formula & space group & system & functional & remark & E_form [eV atom⁻¹] & experiment \\
\hline
Ge2CSi7 & Cm & - & PET-OMAD-S (machine-learned potential) & - & 0.11 & - \\
HfTiS₂Se₂ & Pm, monoclinic & - & PBE+D3(BJ) & - & -1.38 & - \\
Li₂Pd₃Pt₉Cd₂ & Fmm2, orthorhombic & - & PBE & doubtful: it includes the strain energy of another functional's geometry & -0.27 & - \\
Hf₄SeS₇ & - & 2D form & PBE & - & -1.56 & - \\
Mn₃Co₃Ge₂ & Amm2, orthorhombic & - & PET-OMat-S (machine-learned potential) & - & -0.08 & - \\
Sc₂TaNbO₈ & Cm, monoclinic & - & MACE-MPA-0 (machine-learned potential) & - & -3.15 & - \\
Ga₃PAs₂ & Cm, monoclinic & - & LDA & - & -0.34 & - \\
Sc₂AlN₃ & Immm, orthorhombic & - & PBE & doubtful: it includes the strain energy of another functional's geometry & -1.57 & - \\
AgSn₂ & Fm-3m, cubic & - & PBE & - & 0.04 & - \\
In₂AlSb₃ & P3m1, trigonal & - & PET-OMAD-S (machine-learned potential) & - & -0.08 & - \\
In₂GaAlO₆ & R3, rhombohedral & - & r2SCAN+rVV10 & - & -2.29 & - \\
BiSbSeTe2 & C2/m & sheet, 1 layer & PBE+D3(BJ) & - & -0.16 & - \\
ZnH₂SeO₅ & C2/c, monoclinic & - & PBE & - & -0.97 & formation enthalpy = -993 kJ/mol \\
Al8PAs7 & Cm & - & PBE & - & -0.50 & - \\
Hf₄Ni₄SiGe₃ & P-43m, cubic & - & r2SCAN & doubtful: it includes the strain energy of another functional's geometry & -0.82 & - \\
Ga₄As₃P & P-43m, cubic & - & r2SCAN & - & -0.47 & - \\
MgCd₃O₄ & Pm, monoclinic & - & PBEsol & - & -1.43 & - \\
ZnMnTe₂ & P312, trigonal & - & SevenNet-l3i5 (machine-learned potential) & not the ground state & -0.12 & - \\
KTiSn₂O₆ & Amm2, orthorhombic & - & r2SCAN & doubtful: it includes the strain energy of another functional's geometry & -1.99 & - \\
NbW₂ & I4/mmm, tetragonal & - & PET-OMAD-S (machine-learned potential) & - & -0.04 & - \\
La₂AgCuSi₂ & P-6m2, hexagonal & - & PBEsol & - & -0.57 & - \\
WTe2 & Pmn21 & - & PBE+D3(BJ) & - & -0.09 & formation enthalpy = -38 kJ/mol (single crystal, 298.15 K, fluorine combustion calorimetry) \\
MnP-type PdGe & - & - & MACE-MPA-0 (machine-learned potential) & - & -0.46 & - \\
Nb₂WMo & Cmm2, orthorhombic & - & PET-OMAD-S (machine-learned potential) & - & -0.02 & - \\
MoN & P63/mmc & - & LDA & - & -0.80 & MoN (phase not stated): formation enthalpy = -70 kJ/mol \\
NbWS₂Se₂ & Cm, monoclinic & 2D form, 1 monolayer & PET-OMat-S (machine-learned potential) & doubtful: it includes the strain energy of another functional's geometry & -0.82 & - \\
TiO2 & Pnma & - & r2SCAN & doubtful: it includes the strain energy of another functional's geometry & -3.29 & TiO2 (phase not stated): formation enthalpy = -3.264 eV/atom (298 K) \\
pyrite-type SnO₂ & Pa-3, cubic & - & LDA & doubtful: it includes the strain energy of another functional's geometry & -2.04 & SnO2 (tetragonal, P42/mnm): formation enthalpy = -577.63 kJ/mol (298 K) \\
Na₃SbSe₂S₂ & Fmm2, orthorhombic & - & PBE & - & -0.75 & - \\
CoCuSi4 & R-3m & - & r2SCAN & doubtful: it includes the strain energy of another functional's geometry & -0.11 & - \\
Sc₂In₂AlGaN₆ & Cm, monoclinic & - & PBEsol & - & -0.91 & - \\
YInSc₅N₇ & Cm, monoclinic & - & PBEsol & - & -1.69 & - \\